Simulation summary

compound	case	method	remark	nuclear quadrupole coupling constant C_Q of ⁷¹Ga [MHz]	quadrupolar asymmetry parameter ηQ
amorphous InGaZnO4 generated with a cooling rate of 3 K/ps	Ga atom (bonded to 5 O at 1.87 to 2.13 Å) (the lower in coupling of 2 such), pristine, quenched model 3	r²SCAN	such values missed their lab check; a learned potential made the glass	-15.6	0.48